Calculated properties

α-quartz SiO2 (space group P3221), S on O's site next to Zr on Si's site, net spin 0 μB at charge +2 and 1 μB at charge +1, in a metastable form at charge +1 by r2SCAN (remark: it has rearranged away from the named sites; this method missed its lab check) -> transition level above valence band (+2/+1) 0.54 eV, transition level below conduction band (+2/+1) 6.06 eV
wurtzite AlN (space group P6₃mc, No. 186), Si–vacancy defect pair (Si(Al)–Va(Al)), total spin moment of 2 μB in the 0 charge state and 1 μB in the -1 charge state by r2SCAN (remark: this method missed its lab check) -> transition level above valence band (0/-1) 1.54 eV, transition level below conduction band (0/-1) 3.37 eV
3R-MoS2 (space group R3m), interstitial Pt by G0W0 from r²SCAN + r²SCAN+rVV10 relaxation energies (remark: not converged with the cell's size; a lower state may be missing; spin-orbit coupling matters here, and is left out; less sure for a partly filled d or f shell; a charge may not be stable; not checked against measurements) -> transition level above valence band (+1/0) -0.10 eV
ordered Hf₀.₅Zr₀.₅O₂ (space group Pc, No. 7), Al–H defect pair (Al(Zr)–Hᵢ), spin magnetic moments of 1 and 0 μB in charge states -1 and -2, respectively, metastable in charge state -1 by r2SCAN (remark: one charge is never the lowest (negative U); this method missed its lab check) -> transition level above valence band (-1/-2) 1.77 eV, transition level below conduction band (-1/-2) 2.69 eV
4H-SiC, S–vacancy defect pair (S(C)–Va(Si)), global-minimum configuration found for each charge state by HSE06 (remark: the spin is unsure; its two charges lie on unlike sites or axes; not checked against measurements) -> transition level above valence band (0/-1) 1.85 eV, pressure coefficient of the transition level's height above the valence band (0/-1) 2 meV/GPa, pressure coefficient of the transition level's depth below the conduction band (0/-1) 0 meV/GPa
InGaZnO4 (space group P2/m), Si on Ga's site next to a vacancy of Ga, with its cations ordered, net spin 1 μB at charge +1 and 0 μB at charge 0 by r2SCAN (remark: one charge is never the lowest (negative U); the spin is unsure; this method missed its lab check) -> transition level above valence band (+1/0) 0.59 eV, transition level below conduction band (+1/0) 1.20 eV
C (space group Fd-3m), As on C's site next to Be on C's site, in its lowest form at each charge by DD-r²SCAN -> transition level above valence band (+1/0) 1.69 eV, pressure coefficient of the transition level's height above the valence band (+1/0) 12 meV/GPa, pressure coefficient of the transition level's depth below the conduction band (+1/0) -7 meV/GPa
zinc blende GaP, Mg–vacancy defect pair (Mg(Ga)–Va(P)), global-minimum configuration found for each charge state by HSE06 (remark: not checked against measurements) -> transition level above valence band (0/-1) 1.47 eV, pressure coefficient of the transition level's height above the valence band (0/-1) -35 meV/GPa, pressure coefficient of the transition level's depth below the conduction band (0/-1) 15 meV/GPa
cubic CaF₂ (space group Fm-3m, No. 225), Cr interstitial defect by r²SCAN with HSE06 band edges (remark: a lower state may be missing; less sure for a partly filled d or f shell; a charge may not be stable; an unsure finite-size correction; the host's gap may be too narrow) -> transition level above valence band (-3/-4) 9.34 eV, transition level below conduction band (-3/-4) 0.10 eV
(CO)_Se defect in isolated 1L 1T-PtSe₂ by r²SCAN+rVV10 (remark: an unsure charge correction; such values missed their lab check) -> transition level above valence band (+2/+1) -0.71 eV, transition level below conduction band (+2/+1) 2.28 eV, transition level relative to the vacuum level (+2/+1) -6.66 eV
cubic BAs (space group F-43m, No. 216), As–Be defect pair (As(B)–Be(B)), global-minimum configuration found for each charge state by DD-r²SCAN (remark: not checked against measurements) -> transition level above valence band (+1/0) 1.16 eV, pressure coefficient of the transition level's height above the valence band (+1/0) 5 meV/GPa, pressure coefficient of the transition level's depth below the conduction band (+1/0) -12 meV/GPa
ferroelectric orthorhombic HfO₂, C–Sc defect pair (C(O)–Sc(Hf)), global-minimum configuration found for each charge state by r2SCAN (remark: not checked against measurements) -> transition level above valence band (+3/+2) 1.96 eV, pressure coefficient of the transition level's height above the valence band (+3/+2) -21 meV/GPa, pressure coefficient of the transition level's depth below the conduction band (+3/+2) 32 meV/GPa
B4 ZnO, Mg–vacancy defect pair (Mg(Zn)–Va(O)), total spin moment of 1 μB in the +1 charge state and 0 μB in the 0 charge state by DD-r²SCAN (remark: one charge is never the lowest (negative U); the pair isn't bound at some charges) -> transition level above valence band (+1/0) 2.06 eV, transition level below conduction band (+1/0) 1.29 eV
α-Al₂O₃, Y–vacancy defect pair (Y(Al)–Va(O)), global-minimum configuration found for each charge state by HSE06 (remark: not checked against measurements) -> transition level above valence band (+1/0) 4.30 eV, pressure coefficient of the transition level's height above the valence band (+1/0) -1 meV/GPa, pressure coefficient of the transition level's depth below the conduction band (+1/0) 52 meV/GPa
wurtzite GaN (space group P6₃mc, No. 186), Al–Li defect pair (Al(Ga)–Li(Ga)), total spin moment of 3 μB in the +1 charge state and 2 μB in the 0 charge state by HISS (remark: the same atoms are lower as another defect; the spin is unsure; this method missed its lab check) -> transition level above valence band (+1/0) 0.41 eV, transition level below conduction band (+1/0) 3.65 eV
orthorhombic Sb₂Se₃ (space group Pnma, No. 62), Ni interstitial defect by HSE06 (remark: a lower state may be missing; less sure for a partly filled d or f shell; a charge may not be stable; this method missed its lab check) -> transition level above valence band (+3/+1) 0.10 eV, transition level below conduction band (+3/+1) 1.34 eV
wurtzite CdS (space group P63mc), Pd on Cd's site by HSE06 (remark: less sure for a partly filled d or f shell) -> transition level above valence band (+1/0) 0.50 eV, transition level below conduction band (+1/0) 1.73 eV, transition level above valence band (0/-1) 1.51 eV, transition level below conduction band (0/-1) 0.71 eV
Zn4SeS3 (space group P-43m), B on Se's site, an ordered alloy by r²SCAN with HSE06 band edges (remark: a charge may not be stable; the host's gap may be too narrow) -> transition level above valence band (+1/0) 1.07 eV, transition level below conduction band (+1/0) 1.96 eV, transition level above valence band (0/-1) 1.19 eV, transition level below conduction band (0/-1) 1.84 eV
cubic ordered Ga₀.₂₅Al₀.₇₅P (space group P-43m, No. 215), Ir dopant on an Al site, ordered alloy by DD-RSH-CAM (remark: spin-orbit coupling matters here, and is left out; less sure for a partly filled d or f shell; a charge may not be stable) -> transition level above valence band (-1/-2) 2.39 eV, transition level below conduction band (-1/-2) 0.07 eV
diamond cubic Si (space group Fd-3m, No. 227), Pt–C defect pair (Pt(Si)–Cᵢ), spin magnetic moments of 1 and 0 μB in charge states +1 and 0, respectively, metastable in charge state +1 by DD-r²SCAN (remark: the same atoms are lower as another defect; the spin is unsure) -> transition level above valence band (+1/0) 0.15 eV, transition level below conduction band (+1/0) 1.00 eV
A-La₂O₃, Fe dopant on a La site, total spin moment of 4 μB in the -1 charge state and 3 μB in the -2 charge state by HISS (remark: it has rearranged away from the named sites; this method missed its lab check) -> transition level above valence band (-1/-2) 5.15 eV, transition level below conduction band (-1/-2) 0.75 eV
cubic BN (space group F-43m, No. 216), Ti dopant on a B site, total spin moment of 1 μB in the 0 charge state and 2 μB in the -1 charge state by DD-r²SCAN -> transition level above valence band (0/-1) 5.74 eV, transition level below conduction band (0/-1) 0.94 eV
interstitially incorporated Co in amorphous TiSi₂O₆, lowest-energy site per supercell, averaged over supercells by PBEsol on r²SCAN geometries (remark: not checked against measurements; a learned potential made the glass; charge or spin leaves the guest in some cells; this method may prefer other sites) -> transition level above valence band (+1/0) 2.38 eV
tetragonal HfSiO₄ (space group I4₁/amd, No. 141), B dopant on a Si site, total spin moment of 1 μB in the 0 charge state and 0 μB in the -1 charge state by r2SCAN (remark: this method missed its lab check) -> transition level above valence band (0/-1) 0.53 eV, transition level below conduction band (0/-1) 5.47 eV
rutile TiO₂ (space group P4₂/mnm, No. 136), Os dopant on a Ti site, total spin moment of 1 μB in the +3 charge state and 2 μB in the +2 charge state by DD-r²SCAN (remark: depends on the cell's size) -> transition level above valence band (+3/+2) 1.20 eV, transition level below conduction band (+3/+2) 2.28 eV
an extra Rh atom in amorphous Si2N2O, mean over cells' lowest sites by PBEsol on r²SCAN geometries (remark: not checked against measurements; a learned potential made the glass; the guest binds to a flaw of the glass in some cells; this method may prefer other sites; inside a band) -> transition level above valence band (+2/+1) -0.15 eV
cubic In₂O₃, Ir dopant on an In site, indium site having 6 oxygen neighbours, mean distance 2.18 Å, excess of spin-up over spin-down worth 3 μB at charge +3 and 2 μB at charge +2 by DD-r²SCAN (remark: the host itself traps this carrier about as well) -> transition level above valence band (+3/+2) 0.70 eV, transition level below conduction band (+3/+2) 2.82 eV
monoclinic As₂Se₃, Ar interstitial defect by HSE06 (remark: the carriers may be the host's own; a lower state may be missing; this method missed its lab check) -> transition level above valence band (0/-2) 1.71 eV, transition level below conduction band (0/-2) 0.33 eV
cubic ordered Ga₀.₇₅Al₀.₂₅P (space group P-43m, No. 215), Sr dopant on a Ga site, ordered alloy by r²SCAN with HSE06 band edges (remark: this method missed its lab check) -> transition level above valence band (0/-1) 0.68 eV, transition level below conduction band (0/-1) 1.61 eV
Al4Sb3As (space group P-43m), Pd on Al's site, an ordered alloy by HSE06 (remark: spin-orbit coupling matters here, and is left out; less sure for a partly filled d or f shell; a charge may not be stable) -> transition level above valence band (-1/-2) 1.29 eV, transition level below conduction band (-1/-2) 0.14 eV
zinc-blende GaAs (space group F-43m), S on As's site next to a vacancy of Ga, in its lowest form at each charge by HSE06 (remark: the spin is unsure) -> transition level above valence band (0/-1) 0.27 eV, pressure coefficient of the transition level's height above the valence band (0/-1) -7 meV/GPa, pressure coefficient of the transition level's depth below the conduction band (0/-1) 124 meV/GPa
α-Ge, Al–N defect pair (Al(Ge)–N(Ge)), global-minimum configuration found for each charge state by HSE06 -> transition level above valence band (0/-2) 0.50 eV, pressure coefficient of the transition level's height above the valence band (0/-2) 26 meV/GPa, pressure coefficient of the transition level's depth below the conduction band (0/-2) 25 meV/GPa